## O vacancy near the interface of amorphous HfO2 on single-layer WS2, z = 5.1 Å into a-HfO2 (z = 0 at interface 2), bonding neighbors: 3 Hf
HSE06+D3(BJ) results
remark: one site in one model; shallow levels aren't counted; the defect moves or rebonds away from this site; a lower structure may be missing
stable charge across the gap of monolayer WS2: 2 e